First-principles data

HSE06 gives a (10-10)-oriented surface of Co1 Cu1 Sn6 in R-3, rhombohedral (3.5 Å film) a work function of 4.41 eV.
HSE06 gives antimony-site cadmium (site 3 of 3) in a sheet of Sb3 Sc1 Se4 Te2 (1 in 6) (remark: doubtful: differences from other cells or methods may come from unequal k-meshes, smearings or other settings) a calculated widest gap near the Fermi level of 1.368 eV.
HSE06 predicts that a (100)-oriented surface of Al1 Co1 Ti1 in I4mm, tetragonal (5.6 Å film) has a calculated band gap of 0.00 eV.
rev-vdW-DF2 predicts that a (001)-oriented surface of B19 VPt in Pmma, orthorhombic (14.2 Å film) (remark: doubtful: it includes the strain energy of another functional's geometry) has a surface energy of 2.43 J/m².
PBEsol gives a (001)-oriented surface of Ir1 Na2 O4 in C2/m, monoclinic (15.7 Å film) a magnetic moment of 0.10 μB per atom.
PBEsol gives a (101)-oriented surface of plutonium ditelluride in P4/nmm, tetragonal (7.8 Å film) a magnetic moment of 1.67 μB per atom.
r2SCAN+SOC predicts that Nb1 Pd1 Pt1 Rh1 in I-4m2, tetragonal has a density of states within about 0.4 eV of the Fermi level of 0.642 states/eV per atom.
PBEsol gives molybdenum-site vanadium in molybdenum(VI) tetrachloride oxide in I4, tetragonal (1 in 4) a calculated widest gap near the Fermi level of 0.715 eV and a calculated gap between filled and empty levels of 0.715 eV.
HSE06 gives silicon-site gallium in a sheet of silicon monotelluride (1 in 18) (remark: doubtful: it includes the strain energy of another functional's geometry) a substitution energy of -0.43 eV.
PBEsol predicts that a (11-20)-oriented surface of Cd2 Mg1 Se5 Sn2 in R3m, rhombohedral (8.1 Å film) has a surface energy of 0.39 J/m².
HSE06 gives the (010) surface of Ag2TeS2Se in Cmc21 (4.2 Å film) an ionization energy of 5.63 eV.
optB86b-vdW predicts that W2RhCo in I4/mmm has a density of states within about 0.4 eV of the Fermi level of 0.626 states/eV per atom.
HSEsol predicts that Nb2CSe2 in P-3m1 has a calculated band gap of 0.00 eV.
r²SCAN predicts that a neutral vacancy on the zinc sublattice (site 2 of 2) in Cd1 Te3 Zn2 in C222_1, orthorhombic (24-atom cell, from the pure elements) has a formation energy of 2.69 eV.
HSE06 gives RaHfS3 in Pm a calculated widest gap near the Fermi level of 1.467 eV and a calculated gap between filled and empty levels of 1.467 eV.
r²SCAN gives ordered Hf0.5Ti0.5Ga in P4/mmm, tetragonal a density of states within about 0.4 eV of the Fermi level of 0.613 states/eV per atom.